a shorted capacitor of wurtzite Zn0.67Mg0.33O (0001) between Al-ended NiAl(001) electrodes, 8 cation planes thick, ordered alloy with zigzag chains of the rarer cation, CsCl-type NiAl strained to fit the film, single domain
functional: PBEsol on r2SCAN+rVV10 geometries
remark: not checked against measurements; an interface reacted; sensitive to the k-mesh; carriers spilled into the film in r2SCAN+rVV10, so barriers and fields reflect a pinned band edge, not the interface
out-of-plane electric field in the film (negative if it opposes the polarization): 1.6 MV/cm

tetragonal (P4mm) KNbO3(001) sandwiched between short-circuited Ir(001) electrodes, N = 16 cation planes, terminations NbO2 (bottom) and KO (top), Ir electrodes, fcc, in-plane lattice set by the film, sharp interfaces, single domain, P toward the top interface
functional: r2SCAN+rVV10
remark: not checked against measurements; sensitive to the k-mesh; a band edge is near the Fermi level in r2SCAN+rVV10, so carriers may spill into the film
out-of-plane electric field in the film (negative if it opposes the polarization): -0.8 MV/cm

short-circuited Mo(110)/Hf0.5Zr0.5O2(001)/Mo(110) capacitor with a polar Pca2_1 film, 10 cation layers thick, ordered alloy, bcc Mo strained to match the film, abrupt interfaces, single domain, polarization referenced to cubic fluorite
functional: LDA on r2SCAN+rVV10 geometries
remark: not checked against measurements
out-of-plane electric field in the film (negative if it opposes the polarization): -0.5 MV/cm

Ru(0001)/w-Al0.67Sc0.33N(0001)/Ru(0001) junction in short circuit, 8 cation planes thick, ordered alloy with zigzag chains of the rarer cation, hcp Ru strained to fit the film, abrupt single-domain model, with 1 N added for each outermost cation at its top interface, polarized away from the top interface
functional: RPBE on r2SCAN+rVV10 geometries
remark: not checked against measurements
out-of-plane electric field in the film (negative if it opposes the polarization): -4.7 MV/cm

short-circuited TiN(111)/ZrO2(001)/TiN(111) capacitor with a polar Pca2_1 film and Ti-terminated electrodes, 8 cation planes thick, rock-salt TiN strained to fit the film, abrupt single-domain model, polarization counted from cubic fluorite, with 1 O removed for each outermost cation at its top interface, polarized toward the top interface
functional: LDA on r2SCAN+rVV10 geometries
remark: not checked against measurements; a band edge is near the Fermi level in r2SCAN+rVV10, so carriers may spill into the film; the film became distorted at an interface
out-of-plane electric field in the film (negative if it opposes the polarization): -3.1 MV/cm

shorted capacitor of polar (Pca21) Hf0.5Zr0.5O2 (001) on Ti-ended TiN(111) and under RuAl(110), 8 cation planes thick, ordered alloy, rock-salt TiN and CsCl-type RuAl strained to fit the film, abrupt single-domain model, polarization counted from cubic fluorite, polarized toward the top interface
functional: PBEsol on r2SCAN+rVV10 geometries
remark: not checked against measurements
out-of-plane electric field in the film (negative if it opposes the polarization): 4.4 MV/cm

tetragonal (P4mm) PbTiO3(001) sandwiched between short-circuited Fe(001) electrodes, single-domain PbO-terminated slab, 17 cation layers thick, bcc Fe constrained to the slab's in-plane lattice, abrupt contacts
functional: PBEsol on r2SCAN+rVV10 geometries
remark: not checked against measurements; carriers spilled into the film in r2SCAN+rVV10, so barriers and fields reflect a pinned band edge, not the interface
out-of-plane electric field in the film (negative if it opposes the polarization): -1.9 MV/cm

a shorted capacitor of polar (Pca21) Hf0.5Zr0.5O2 (111) between Ir(111) electrodes, 6 cation planes thick, ordered alloy, fcc Ir strained to fit the film, abrupt single-domain model, polarization counted from cubic fluorite, with 1 O removed for each outermost cation at its top interface, polarized toward the top interface
functional: r2SCAN+rVV10
remark: not checked against measurements
out-of-plane electric field in the film (negative if it opposes the polarization): -4.4 MV/cm